- Au3Ag2In (Pmmn), neutral missing silver atom (VAg), 24-atom supercell: rMS-RPBEl density of states within about 0.4 eV of the Fermi level 0.281 states/eV per atom